## monoclinic Sn$_{2}$SSe$_{3}$ in Pm, uniaxially strained by +1.6% along [001]
PBE+D3(BJ) results
largest S–ligand distance in the first coordination shell: 2.633 Å
mean ε$_{trans}$: -0.517 %